Computed values

Compound & Symmetry & Theory & V/N [Å³/atom] \\
\hline
CaLaCu2O5 & P4/mmm & r2SCAN & 11 \\
CeNd5N6 & C2/m & r2SCAN & 17 \\
MnGa2Br6 & C2/c & r2SCAN+U+rVV10 & 30 \\
hexagonal Ti2Co12P7 & No. 174 & r2SCAN & 11 \\
triclinic C14H8N2O9Ru3 & No. 2 & r2SCAN+rVV10 & 12 \\
orthorhombic Zr3NiIr2ZnIn2 & No. 38 & r2SCAN & 18 \\
Na3U2NpN6 & C2/m & r2SCAN & 15 \\
orthorhombic Mg2Ag3Zn & No. 65 & r2SCAN & 17 \\